Calculated properties

At the CAM-B3LYP level, CdHgZn2Te4 in No. 25 (ordered, space group Pm, 62% unlike pairs) shows a calculated bandgap energy of 3.65 eV. At the HSE06 level, Mg2Zn5Se2Te5 in R3m shows a calculated direct gap Eg,dir of 1.582 eV.